Simulation summary

| Compound | Symmetry | Method | Interband ε2 (3 eV) | Interband ε2 (5 eV) |
|---|---|---|---|---|
| Sc2RuIrGa4 | Amm2 | r2SCAN | 12 | 8.7 |